First-principles data

formula, space group, theory, electronic DOS in a window of about ±0.4 eV centered on the Fermi energy [states/eV per atom]
Lu4Co2Sn5, C2/m, HSE06 hybrid DFT, 0.401
W5Mo7, P2/m, SCAN+rVV10, 0.524